First-principles data

[PET-OMAD-S (machine-learned potential)] CsTlBr3 in Pm-3m, no. 221, uniaxial [110] strain of +3%: strain energy Es = 1.937 meV/atom, uniaxial stress (tension positive) = 0.524 GPa
[PET-OMAD-S (machine-learned potential)] Zn5SSe3Te in Imm2, no. 44, (001) biaxial strain, ε∥ = +3%, ε⊥ = 0: strain energy Es = 16.11 meV/atom, half-trace of the in-plane stress tensor (compression negative) = 3.555 GPa